Computed values

orthorhombic VMgO<sub>3</sub> (space group Cmcm) | HSE | static dielectric constant 6.0
tetragonal NiLaAs<sub>2</sub> (space group I-4m2) | r²SCAN | density 7.03 g/cm³ | energy above competing phases 41 meV/atom | cohesive energy 4.60 eV/atom | states at Fermi level 0.41 per eV per atom
KNaNdTaO5 (space group P4/nmm), (001) surface | r²SCAN (remark: 4f levels left out) | ionization potential 4.35 eV
cubic Sc<sub>2</sub>CdS<sub>4</sub> (space group Fd-3m) | r2SCANh | volume 22.3 Å³/atom
rhombohedral Zr<sub>4</sub>CN<sub>3</sub> (space group R-3m), Ni in an interstitial position | r²SCAN | binding energy of one added Ni atom -4.58 eV | volume that one added Ni atom takes up 13.6 Å³ | change of the cell's net moment with one Ni atom added 0.00 μB
cubic ZrOS, (2 2 1) facet | r²SCAN | surface energy 0.95 J/m2
tetragonal SnInCuS<sub>4</sub> (space group P4<sub>1</sub>22), (2 1 1) facet | r²SCAN | surface energy 0.51 J/m2
tetragonal AcGe<sub>2</sub> (space group I4<sub>1</sub>/amd), (1 0 5) facet | r²SCAN | surface energy 0.63 J/m2
Sc2Te5O13 (space group P-1) | r2SCAN+D4 | formation energy -1.84 eV/atom
BaGa2I6 (space group R3), (2-1-16) surface | r2SCAN+rVV10 | surface energy 0.21 J/m2
tetragonal CdNaCsS<sub>2</sub> (space group I-4m2) | HSE | magnetic moment 0.00 μB/atom
Ac2HgIn (space group Pmma) | r²SCAN | magnetic moment 0.00 μB/atom
Heusler SnTiRu<sub>2</sub> (space group Fm-3m) | r²SCAN | volume 15.3 Å³/atom
triclinic Ag<sub>17</sub>Cu<sub>23</sub> (space group P1) | r²SCAN | density 9.75 g/cm³ | energy above competing phases 115 meV/atom | cohesive energy 3.34 eV/atom | states at Fermi level 0.28 per eV per atom
monoclinic ZnMg<sub>3</sub>O<sub>4</sub> (space group Cm), bands: hse06, direction: fastest, kelvin: 300, field: 100, length: 50 | ensemble Monte Carlo (on r2SCAN's valleys corrected by HSE06) | maximum drift velocity of electrons 2.56 10⁷ cm/s | field at which electrons reach 90% of their maximum velocity 430 kV/cm | drift velocity of electrons at 100 kV/cm 1.26 10⁷ cm/s | mean energy of electrons at 100 kV/cm 0.057 eV | mean velocity of electrons over their first 50 nm at 100 kV/cm 1.18 10⁷ cm/s | electron mobility along the field by Monte Carlo 330 cm²/(V s)
triclinic Mo<sub>7</sub>CoCu<sub>16</sub>O<sub>32</sub> (space group P1) | r²SCAN (remark: the magnetic order is undecided) | largest atomic moment 2.66 μB | magnetisation 0.00 T | lead of parallel spins over the best other order 0.0 meV per magnetic atom
YMoN3 (space group C2/c), neutral N vacancy | r²SCAN | change of the net moment by a vacancy 1 μB
rhombohedral AlGaSb<sub>2</sub> (space group R3m) | r²SCAN | bulk modulus 55 GPa
rhombohedral WDy<sub>6</sub>O<sub>12</sub> (space group R-3), (0001) facet | r2SCAN+rVV10 (remark: 4f levels left out) | semilocal electron affinity 3.01 eV | semilocal ionisation energy 6.36 eV
Y2AsTe (space group R-3m) | r2SCAN+rVV10 | shear modulus 47 GPa | Young's modulus 118 GPa
Ag2HgSnTe2S2 (space group C2) | r2SCAN+rVV10 | shear modulus 13 GPa | Young's modulus 35 GPa
CsCl-type CdLa, (1 0 0) facet | r²SCAN | surface energy 0.97 J/m2
Sr2MnSn2O8 (space group C2/m), (100) surface | r2SCAN+U | surface energy 0.86 J/m2
L12 InAg<sub>3</sub> | r²SCAN | formation energy -0.04 eV/atom